Computed values

crystal	symmetry	case	method	remark	vertical PL energy, conduction band electron captured by the defect at q = +5 [eV]
monoclinic HfO2	P21/c	N on O's site, on the O site with 3 Hf neighbours at a mean 2.08 Å, net spin 0 μB at charge +5 and 1 μB at charge +4	HISS	it has rearranged away from the named sites; an unsure charge correction; such values missed their lab check	4.13